First-principles data

With PET-OMat-S (machine-learned potential), we obtain for PbAuPr [P6₃mc] a lowest zone-centre optic mode frequency (negative when imaginary) of 50.85 1/cm. With r²SCAN, we obtain for CaCu2SiS4 [I-42m] (+1.6% uniaxial strain along [100], other dimensions held) a lowest zone-centre optic mode frequency (negative when imaginary) of 69.91 1/cm, an average electronic part of the relative permittivity of 6.104 and an orientationally averaged refractive index in the long-wavelength limit of 2.471. Calculations on GaTe (gallium(II) telluride) [R3̄m] (+0.75% uniaxial deformation along [112̄0]) with r²SCAN+D3(BJ) yield a lowest zone-centre optic mode frequency (negative when imaginary) of 48.49 1/cm. Calculations on CaAgSeCl [R-3m] (-1.5% biaxial strain in the (0001) plane) with r²SCAN+D3(BJ) yield a lowest zone-centre optic mode frequency (negative when imaginary) of 51.60 1/cm.